When RbGeVBr6 (space group P312) is calculated with r2SCAN+U+rVV10, the NV (300 K) is 2.2e+20 cm^-3, the energy separation to the next valence band of the same spin is 0.58 eV and the ΔE to VB top of opposite spin is 0.34 eV.